Simulation summary

[r2SCAN-D4//ωB97X-D3(BJ)] polar dissociation of an isolated NO2 molecule to NO⁺ and O⁻ by electron impact (remark: not checked against measurements): thermodynamic threshold (T = 0 K) = 11.71 eV
[B2GP-PLYP-D3(BJ)//ωB97X-D3(BJ)] dissociative electron attachment to gas-phase SnH3(SiH3) yielding H⁻ and SnH2(SiH3) (remark: not checked against measurements): thermodynamic threshold (T = 0 K) = 2.55 eV